Calculated properties

NbW3VC5 [P3m1] by DFT-HSE06 → DOS within ~0.2 eV of E$_F$ 0.366 states/eV per atom
BiSbSe$_3$ [Pmn2$_1$] by r2SCAN+D3(BJ) → average distance d$_{avg}$ from Bi to the 3 nearest atoms 2.794 Å
Co$_3$HoB$_2$ [P6/mmm], under uniaxial strain of +3% in the [11-20] direction, other dimensions fixed by SevenNet-l3i5 (machine-learned potential) → strain energy per atom 9.518 meV per atom, σ$_{uniaxial}$ (tensile > 0) 9.093 GPa
Sn3STe4Se [P1] by rVV10 → average volume per atom 30 Å^3/atom
AlBa$_2$Si$_3$ [Imm2] by DFT-r2SCAN → crystallographic density D$_x$ 4.032 g/cc, mean nearest-neighbour (NN) spacing 2.735 Å, unit cell dimension a 4.597 Å, unit-cell parameter b 4.703 Å, lattice constant c 14.70 Å, average distance from the Ba site to its 12 nearest neighbors 3.466 Å
SrSnSeO6 [P312] by PET-OMat-S (machine-learned potential) → bulk modulus K 92 GPa
Al2IBr [C2/m] by r2SCAN+D3(BJ) → bulk modulus K 14 GPa
NaKC$_2$N$_2$ [C2/c] by DFT-r2SCAN → electron effective mass m* 0.88 m₀
CoRhTa [P6$_3$/mmc] by DFT-r2SCAN → formation energy per atom -0.3 eV atom⁻¹
WRu2Pt [P4/mmm] by MS2 → theoretical band gap 0.0 eV
SrLi$_4$As$_2$ [R-3m] by DFT-HSE06 → theoretical E$_g$^dir 2.141 eV
B4N2PAs [R3m], -1.5% uniaxial strain along [0001], other dimensions held by TM → DOS within ~0.2 eV of E$_F$ 0.026 states/eV per atom
delta-Ni$_2$Al$_3$ by GAM → min. optical phonon freq. at Γ (imag. as negative) 206.4 cm⁻¹
GaIn$_3$N$_2$Sb$_2$ [Cm] by DFT-HSE06 → formation energy per atom 0.1 eV atom⁻¹
MgZn4Se2Te3 [R3m] by PET-OMat-S (machine-learned potential) → C$_{44}$ 16.53 GPa, VRH Poisson's ratio 0.299, polycrystalline longitudinal sound velocity 3.771 km/s, polycrystalline transverse sound velocity 2.018 km/s, θ$_D$^el 220.8 K
AlNaRb$_2$Cl$_6$ [Fm-3m] by TASK → median energy of optical transitions 13.05 eV
NbPd2 [Immm] by TM → theoretical band gap 0.0 eV
ZnCuIrSr [R3m], uniaxial strain ε = -1% along [1-100] by PET-MAD-S 1.6 (machine-learned potential) → average volume per atom 21 Å^3/atom
Zn4STe3 [Amm2] by DFT-HSE06 → theoretical band gap 1.4 eV
Ru5Ni [P-6m2], +1.2% uniaxial strain along [1-100] by r2SCAN+rVV10 → DOS within ~0.2 eV of E$_F$ 0.910 states/eV per atom, strain energy per atom 2.627 meV per atom, σ$_{uniaxial}$ (tensile > 0) 5.438 GPa
Mg$_2$Na$_2$PSb [P4mm] by AM05 → hole effective mass (harmonic mean over directions) 0.468 m₀
Ga$_3$AlPt$_4$Ge$_4$ [P-43m] by DFT (LDA) → DOS within ~0.4 eV of E$_F$ 0.313 states/eV per atom
InTi$_2$LaC [P4/mmm] by DFT-HSE06 → spin polarization around the Fermi energy 47.33 %, max. atomic spin moment m$_s$ 0.915 μB
Ga$_2$MoVZr$_2$ [P-4m2] by DFT-r2SCAN → DOS within ~0.2 eV of E$_F$ 0.632 states/eV per atom